Calculations on the reaction O-H* + Ru(EtCp)2 → O-Ru(EtCp)* + EtCpH (Ru(EtCp)2 = bis(ethylcyclopentadienyl)ruthenium) at a full inhibitor layer of pivalic acid (bound by tBuCOOH + OH* → C5H9O2* + H2O; 2.8 per nm²) on amorphous SiO2 surface with an OH density of 4.1 nm⁻² (simulation cell cross-section 1.45 nm²) with r2SCAN+rVV10 (remark: one patch of a glass that a learned potential made; the slab has a lower form) yield a Bader net atomic charge of the reacting O at the saddle point of -1.47 e, a Bader net atomic charge of the reacting H at the saddle point of 0.42 e, a Bader net atomic charge of the reacting Ru at the saddle point of 0.80 e and a Bader net atomic charge of the reacting C at the saddle point of -0.19 e.